Simulation summary

monoclinic CrTiVTe₄ (space group Cm), wavelength: 633, thickness: 10 by r²SCAN -> mean absorption cross section per unit volume of a small sphere in water at wavelengths from 400 to 700 nm 11.6 μm² per μm³, mean absorption cross section per unit volume of a small sphere in water at wavelengths from 700 to 1350 nm 5.8 μm² per μm³, mean interband contribution to Im ε between 800 and 2500 nm 13.9
kotulskite (palladium monotelluride) (space group P6₃/mmc), wavelength: 633, thickness: 10 by GGA-PBEsol -> mean absorption cross section per unit volume of a small sphere in water at wavelengths from 400 to 700 nm 32.7 μm² per μm³, mean absorption cross section per unit volume of a small sphere in water at wavelengths from 700 to 1350 nm 3.4 μm² per μm³, mean interband contribution to Im ε between 800 and 2500 nm 40.9